Crystal & Symmetry & Case & Functional & Remark & Result \\
\hline
AuPd3Ni2 & P4/mmm & - & r²SCAN & - & field gradient Vzz (Au) 2.60 ×10²¹ V/m²; field gradient's asymmetry (Au) 0.00 \\
GaS & P-6m2 & mobile holes (h⁺) & r²SCAN with spin–orbit coupling & - & Seebeck coefficient at 900 K (doping 1e+21 per cm³) 80 μV/K \\
BiCa3As & Pmmn & mobile holes (h⁺) & r²SCAN with spin–orbit coupling & The undoped crystal's own electrons and holes change the coefficient by 10 μV/K or more up to 10¹⁹ per cm³ at 900 K, and the second set's often at heavier doping and lower temperature too. Those values, of which some even have their sign reversed, hang on the gap, and on giving electrons and holes the same relaxation time. r2SCAN usually makes a gap too narrow. HSE06 gives these bands a gap of 0.90 eV & Seebeck coefficient at 900 K (doping 1e+18 per cm³) -4 μV/K \\
RaCuO2 & Cmcm & - & r²SCAN & - & mean field temperature 438 K; Curie Weiss temperature -346 K \\
Ca2ZnO3 & Cmc21 & Cl on O's site, site 8b at 0.15 0.18 0.51, in the growth that favours it most & r²SCAN with HSE06 band edges & further charges may be stable & formation energy with Fermi level at valence band top (charge +1) -1.27 eV \\
Al12SrO19 & P63/mmc & mobile holes (h⁺) & r²SCAN with spin–orbit coupling & - & Seebeck coefficient at 300 K (doping 1e+18 per cm³) 568 μV/K; Seebeck coefficient at 300 K (doping 1e+19 per cm³) 370 μV/K; Seebeck coefficient at 300 K (doping 1e+20 per cm³) 172 μV/K; Seebeck coefficient at 300 K (doping 1e+21 per cm³) 12 μV/K \\
NaTa3O8 & Ibam & W on Ta's site, site 8j at 0.24 0.26 0 & r²SCAN with HSE06 band edges & - & transition level above valence band (+1/0) 3.40 eV; transition level below conduction band (+1/0) 0.84 eV; transition level above valence band (0/-1) 4.04 eV; transition level below conduction band (0/-1) 0.20 eV \\
TiF2 & Pc & - & r²SCAN+U+rVV10 shifted to the HSE06 gap & - & computed onset above band gap 0.01 eV; onset of direct absorption at 10 per μm 1.89 eV; direct absorption at 589 nm 13 per μm; efficiency of an ideal solar cell 0.5 μm thick by direct absorption 26.4 % \\
Sr2Pt4AuGe3 & P-4m2 & - & r²SCAN & - & field gradient Vzz (Au) 5.21 ×10²¹ V/m²; field gradient's asymmetry (Au) 0.00 \\
NiPt6Cu & C2/m & - & r²SCAN with spin–orbit coupling & - & magnetic anisotropy constant 1.06 MJ/m³; magnetic anisotropy energy 0.76 meV per magnetic atom; magnetic anisotropy field 10 T; magnetic hardness parameter 4.32; bound on the energy product 14 kJ/m³ \\
Mo on top of ZnTe(001) & - & - & r²SCAN with HSE06 band edges & this method failed a lab check: a barrier's change between two contacts on one III–V crystal; this method failed a lab check: a barrier's change between two nitrides or other such compounds on Si or Ge & electron barrier 1.41 eV; hole barrier 0.55 eV \\
CrMnIr2 & P4/mmm & - & r²SCAN & - & quadrupole coupling size (Mn) 3.20 MHz; highest NQR line (Mn) 0.961 MHz; field gradient Vzz (Ir) 8.47 ×10²¹ V/m²; field gradient's asymmetry (Ir) 0.24; quadrupole coupling size (Ir) 167 MHz; highest NQR line (Ir) 84.4 MHz \\